{"compound": "Hf4TiC5", "space_group": "I4/m", "system": "(100) surface, 3.6 Å film", "method": "DFT-PBEsol", "remark": "doubtful", "density of states within about 0.2 eV of the Fermi energy [states/eV per atom]": 0.290}